r²SCAN predicts that Hf2W2AlC3 (P-3m1) (-3% biaxial strain in the (0001) plane) has a density of states within about 0.4 eV of the Fermi level of 0.345 states/eV per atom, an energy relative to the unstrained cell of 36.31 meV/atom and a mean in-plane stress, positive in tension of -15.15 GPa.
GGA-PBEsol predicts that C₅Si₇ (No. 156) has a density of states within about 0.4 eV of the Fermi level of 0.181 states/eV per atom.
PBE+D3 predicts that InLiO (No. 12) has a density of states within about 0.4 eV of the Fermi level of 0.172 states/eV per atom.
r²SCAN predicts that CoAgAl₂ (No. 123) (NSP calculation) has a density of states within about 0.4 eV of the Fermi level of 0.467 states/eV per atom.
DFT-LDA gives LaTe2 (Pmmn) a density of states within about 0.4 eV of the Fermi level of 0.188 states/eV per atom.
GGA-PBE gives Ba3Ti3O8 (C2/m) (-1% uniaxial strain along [100]) a density of states within about 0.4 eV of the Fermi level of 0.307 states/eV per atom, a spin polarisation near the Fermi level of 43.65 %, a largest spin moment on one atom of 0.472 μB, an energy relative to the unstrained cell of 0.915 meV/atom and a uniaxial stress, positive in tension of -1.875 GPa.
GGA-PBE gives Ta₃AlC₂ MAX phase ((0001) plane strained biaxially by -1%) a density of states within about 0.4 eV of the Fermi level of 0.171 states/eV per atom.
r2SCAN+rVV10 predicts that PtSeTe (No. 156) (P3m1 site ordering, fraction of unlike pairs = 100%) has a density of states within about 0.4 eV of the Fermi level of 0.278 states/eV per atom.
r2SCAN+D3(BJ) gives AuAg₂Cu₂In₇ (No. 3) a density of states within about 0.4 eV of the Fermi level of 0.349 states/eV per atom.
GGA-PBEsol predicts that MnFePtNi₉ (No. 99) has a density of states within about 0.4 eV of the Fermi level of 1.139 states/eV per atom, a spin polarisation near the Fermi level of -34.51 % and a largest spin moment on one atom of 3.207 μB.
RPBE gives ordered CoGe₀.₆₂₅Si₀.₃₇₅ (No. 146) (+6.75% shear deformation between [0001] and [11̄00]) a density of states within about 0.4 eV of the Fermi level of 0.474 states/eV per atom.
GGA-PBEsol predicts that TiNbCrN3 (P3m1) has a density of states within about 0.4 eV of the Fermi level of 0.447 states/eV per atom, a spin polarisation near the Fermi level of 1.37 % and a largest spin moment on one atom of 2.199 μB.
r2SCAN+rVV10 predicts that WTi3Se5TeS2 (P3m1) (+4.5% shear strain between [1-100] and [0001]) has a density of states within about 0.4 eV of the Fermi level of 0.294 states/eV per atom.
GGA-PBE gives manganese(II) telluride (MnTe) (No. 63) a density of states within about 0.4 eV of the Fermi level of 0.609 states/eV per atom and a largest spin moment on one atom of 3.777 μB. As measured, MnTe (NiAs type, P63/mmc) has an ordered moment of 5 μB (for Mn).
GGA-PBEsol gives CoMnV₂O₇ (No. 5) ([010] axis strained uniaxially by -1.5%) (remark: doubtful) a density of states within about 0.4 eV of the Fermi level of 0.490 states/eV per atom and a spin polarisation near the Fermi level of -45.92 %.
GGA-PBE predicts that ordered Ta₀.₅Nb₀.₅W (No. 12) (C2/m site ordering, fraction of unlike pairs = 67%) has a density of states within about 0.4 eV of the Fermi level of 0.663 states/eV per atom.
GGA-PBE predicts that AuFeOTe (No. 67) (-2.25% (001) biaxial strain, out-of-plane dimension fixed) (remark: doubtful: the average over energy may be far from the value at the Fermi level itself, and can even change the other way) has a density of states within about 0.4 eV of the Fermi level of 0.714 states/eV per atom.
DFT-LDA gives TiTaNbC₃ (No. 164) (under 2 GPa) a density of states within about 0.4 eV of the Fermi level of 0.312 states/eV per atom.
GGA-PBEsol predicts that HfZr₅N₆ (No. 8) ((001) plane strained biaxially by -1.6%) has a density of states within about 0.4 eV of the Fermi level of 0.248 states/eV per atom, an energy relative to the unstrained cell of 10.53 meV/atom and a mean in-plane stress, positive in tension of -9.139 GPa.
SCAN gives Ru₃AgS₃ (No. 176) a density of states within about 0.4 eV of the Fermi level of 0.751 states/eV per atom.
r2SCAN+rVV10 gives MgCuO2 (P4mm) (remark: doubtful) a density of states within about 0.4 eV of the Fermi level of 0.208 states/eV per atom.
vdW-DF-cx gives Cr₂AgTe₄ (No. 227) a density of states within about 0.4 eV of the Fermi level of 0.323 states/eV per atom, a spin polarisation near the Fermi level of 37.59 % and a largest spin moment on one atom of 2.909 μB.
DFT-LDA predicts that IrPt2Ni5Si8 (Pm) has a density of states within about 0.4 eV of the Fermi level of 0.264 states/eV per atom.
GGA-PBEsol predicts that ScMn₂AlAs (No. 107) (spins antiparallel between neighbouring (100) planes) has a density of states within about 0.4 eV of the Fermi level of 0.956 states/eV per atom, a largest spin moment on one atom of 2.205 μB and an energy relative to the ferromagnetic start of 135.0 meV per Mn atom.